Computed values

Q: What does r2SCAN+DMFT at 600 K with J = 0.91 eV and a fixed double counting, paramagnetic give for tetragonal tungsten manganese boride W2MnB2 [P4/mbm] (j: 0.91, double counting: fixed, bands: r2scan, kelvin: 600)?
A: The paramagnetic DMFT band gap is 0.0 eV and the largest single-axis instantaneous local moment from dynamical mean-field theory is 2.604 μ_B.

Task: estimate the r2SCAN+DMFT at 600 K with a fixed double counting, paramagnetic result for A15 Ti3Hg.
Answer: paramagnetic DMFT band gap 0.0 eV, mass enhancement m*/m from DFT+DMFT 1.20, γ per formula unit (DMFT) 12.5 mJ/(mol K²), largest single-axis instantaneous local moment from dynamical mean-field theory 1.66 μ_B and largest persistent on-site moment along one axis in the paramagnetic DMFT solution 0.20 μ_B

Task: estimate the PBEsol+DMFT at 600 K with a fixed double counting, paramagnetic result for tetragonal scandium cobalt germanide ScCo4Ge6 [I-42m].
Answer: paramagnetic DMFT band gap 0.0 eV, mass enhancement m*/m from DFT+DMFT 1.20, γ per formula unit (DMFT) 13.8 mJ/(mol K²), largest single-axis instantaneous local moment from dynamical mean-field theory 1.35 μ_B and largest persistent on-site moment along one axis in the paramagnetic DMFT solution 0.10 μ_B

Q: What does r2SCAN+DMFT at 600 K with a fixed double counting, paramagnetic give for orthorhombic intermetallic Pr3Co3Ga [Cmcm] (remark: 4f levels left out; 4f moments left out)?
A: The paramagnetic DMFT band gap is 0.0 eV, the mass enhancement m*/m from DFT+DMFT is 1.50, the γ per formula unit (DMFT) is 37.3 mJ/(mol K²), the DMFT instantaneous local magnetic moment is 1.476 μ_B and the DMFT persistent local moment is 0.44 μ_B.

Q: What does r2SCAN+DMFT at 600 K with a fixed double counting, paramagnetic give for Ti10GeSb6 [P-31m]?
A: The paramagnetic DMFT band gap is 0.0 eV, the mass enhancement m*/m from DFT+DMFT is 1.22, the γ per formula unit (DMFT) is 30.8 mJ/(mol K²), the largest single-axis instantaneous local moment from dynamical mean-field theory is 1.64 μ_B and the largest persistent on-site moment along one axis in the paramagnetic DMFT solution is 0.16 μ_B.

Task: estimate the PBEsol+DMFT at 600 K with a fixed double counting, paramagnetic result for monoclinic iron gallium silicide Fe5Ga2Si [C2/m] (double counting: fixed, bands: pbesol, kelvin: 600).
Answer: paramagnetic DMFT band gap 0.0 eV, largest persistent on-site moment along one axis in the paramagnetic DMFT solution 2.18 μ_B and largest single-axis instantaneous local moment from dynamical mean-field theory 2.53 μ_B

Q: What does PBEsol+DMFT at 600 K with J = 0.31 eV, paramagnetic give for Ba3Ru2O7 [I4/mmm] (j: 0.31, double counting: following, bands: pbesol, kelvin: 600)?
A: The paramagnetic DMFT band gap is 0.0 eV, the mass enhancement m*/m from DFT+DMFT is 1.73, the γ per formula unit (DMFT) is 46.7 mJ/(mol K²), the largest persistent on-site moment along one axis in the paramagnetic DMFT solution is 0.76 μ_B and the largest single-axis instantaneous local moment from dynamical mean-field theory is 1.617 μ_B.

Task: estimate the r2SCAN+DMFT at 600 K with a fixed double counting, paramagnetic result for orthorhombic intermetallic CaCo2Ni3 [Cmmm].
Answer: paramagnetic DMFT band gap 0.0 eV, largest single-axis instantaneous local moment from dynamical mean-field theory 1.53 μ_B and largest persistent on-site moment along one axis in the paramagnetic DMFT solution 0.74 μ_B

Task: estimate the PBEsol+DMFT at 600 K with a fixed double counting, paramagnetic result for orthorhombic chromium tetraboride [Pnnm].
Answer: paramagnetic DMFT band gap 0.0 eV, mass enhancement m*/m from DFT+DMFT 1.14, γ per formula unit (DMFT) 1.2 mJ/(mol K²), DMFT instantaneous local magnetic moment 1.78 μ_B and DMFT persistent local moment 0.09 μ_B

Q: What does r2SCAN+DMFT at 600 K with a fixed double counting, paramagnetic give for ScMnPt6 [P4/mmm]?
A: The paramagnetic DMFT band gap is 0.0 eV, the largest single-axis instantaneous local moment from dynamical mean-field theory is 4.07 μ_B and the largest persistent on-site moment along one axis in the paramagnetic DMFT solution is 3.97 μ_B.

Task: estimate the PBEsol+DMFT at 600 K with a fixed double counting, paramagnetic result for monoclinic intermetallic Sc3Co2 [C2/m].
Answer: paramagnetic DMFT band gap 0.0 eV, mass enhancement m*/m from DFT+DMFT 1.20, γ per formula unit (DMFT) 11.7 mJ/(mol K²), largest single-axis instantaneous local moment from dynamical mean-field theory 1.40 μ_B and largest persistent on-site moment along one axis in the paramagnetic DMFT solution 0.20 μ_B

Q: What does r2SCAN+DMFT at 600 K with a fixed double counting, paramagnetic give for Heusler Co2NbGa?
A: The paramagnetic DMFT band gap is 0.0 eV, the largest single-axis instantaneous local moment from dynamical mean-field theory is 1.67 μ_B and the largest persistent on-site moment along one axis in the paramagnetic DMFT solution is 0.51 μ_B.